Calculated properties

Formula; Space group; Theory; Total magnetic moment per atom [μB/atom]
WPd2Ag; P63/mmc; DFT-r2SCAN; 0.00